Within HSE06, TiCu8 (I4/mmm, #139) (remark: doubtful: it includes the strain energy of another functional's geometry) is found to have an enthalpy of formation of 0.07 eV atom⁻¹.
A neutral gadolinium-on-ruthenium antisite (GdRu) in double perovskite Sr2GdRuO6 (40-site supercell) was studied in PBEsol (remark: not the ground state), where its average outward movement of the atoms coordinating the defect site equals 0.226 Å and its maximum displacement of a host atom from its unrelaxed position equals 0.397 Å.
Te substituting for S in BaMgS2O8 (R-3) (1 in 8) was studied in r²SCAN+D3(BJ), where its substitution energy E_sub equals 4.12 eV.
SrPdNiAl5 (Imm2, #44) was studied in r²SCAN+rVV10, where its average volume per atom equals 18.0 Å³/atom.
Within r²SCAN, Zr2MnIr2CuAl2 (P-4m2) is found to have an a of 4.398 Å and a c-axis lattice parameter of 6.292 Å.
the (11-20) KPtO6I surface (P312, #149) (5.2 Å slab) was studied in HSE06, where its E_vac − E_VBM equals 7.15 eV.
Within HSE06, a neutral La-on-Ga antisite (12-fold site) in Mg2La3Ga9 (C2/m) (28-atom cell, from the pure elements) (remark: doubtful: it includes the strain energy of another functional's geometry) is found to have a formation energy of 1.27 eV.
Within r²SCAN+D3(BJ), GaAlSeS (P3m1, #156) is found to have a reciprocal of the direction-averaged inverse hole effective mass of 0.511 m_0.
the (11-20) KLaSSe surface (R3m, #160) (10.8 Å slab) was studied in HSE06, where its calculated energy band gap equals 2.82 eV.
Within SevenNet-l3i5 (machine-learned potential), the (010) surface of CsI2Br (Pnma) (13.1 Å film) is found to have a surface energy per unit area of 0.02 J m-2.
A neutral vacancy on the fluorine sublattice (VF) (site 3 of 3) in a sheet of Sn2HfF8 (33-site supercell) was studied in r²SCAN+D3(BJ) (remark: doubtful), where its E_vac − E_VBM equals 4.47 eV.
the (10-10) Mg3Y4Bi surface (R-3m, #166) (7.7 Å slab) was studied in r²SCAN, where its DOS within ~0.2 eV of E_F equals 1.056 states/eV per atom.
Within HSEsol, a chlorine-on-bromine substitution (ClBr) in YHBrI (P6_3mc, #186) (1 in every 8 substituted) is found to have a calculated widest band gap in the vicinity of the Fermi level of 3.958 eV and a calculated energy gap between occupied and unoccupied states of 3.958 eV.
Within PBEsol, an iron-on-ruthenium substitution (FeRu) in NaBa3RuO6 (R-3c, #167) (1 in every 4 substituted) (remark: not the ground state; doubtful: two programs disagree under PBEsol) is found to have a largest on-site spin moment of 2.299 μB.
the (110) Sc2CoIn surface (P4/mmm, #123) (8.9 Å slab) was studied in PBEsol+DMFT, where its highest long-lived on-site d-electron moment in the paramagnetic (PM) phase equals 0.473 μB, its largest unscreened (instantaneous) d-shell local moment equals 1.514 μB and its quasiparticle mass renormalisation equals 1.251.
A nitrogen-on-oxygen substitution (NO) in HHgOF (P2_12_12_1, #19) (1 in every 8 substituted) was studied in HSE06+D3(BJ) (remark: doubtful: it includes the strain energy of another functional's geometry), where its substitution energy E_sub equals 4.01 eV.